Simulation summary

| Crystal | Space group | System | Method | Work function Φ [eV] | experimental value |
|---|---|---|---|---|---|
| Hf2Zr2N3(11-20) surface | R3m, #160 | t_film = 6.4 Å | r2SCAN+rVV10 | 3.53 | - |
| Ti2NP(11-20) surface | R-3m, #166 | t_film = 9.5 Å | DFT-LDA | 4.29 | - |
| TiNbSi4 | Amm2 | (010) surface, 7.0 Å film | RPBE | 4.44 | - |
| hexagonal close-packed palladium(10-10) surface | - | t_film = 9.4 Å | DFT (PBEsol) | 5.30 | Pd (Fm-3m): work function = 5 eV (polycrystal, outgassed and annealed at high temperature in high vacuum) |
| AlB2-type CaGa2 | P6/mmm | (11-20) surface, 10.8 Å film | r2SCAN meta-GGA | 4.12 | - |
| YNi2B2C (yttrium nickel borocarbide) | I4/mmm, #139 | (100) surface, t_film = 5.3 Å | DFT (PBE) | 4.05 | - |
| CsCl-type ruthenium aluminide(110) surface | - | t_film = 4.2 Å | DFT (PBE) | 4.71 | - |
| CoSi2 | - | (110) film, about 10 Å thick, with Ni for the outermost Co | DFT (PBEsol) | 4.80 | - |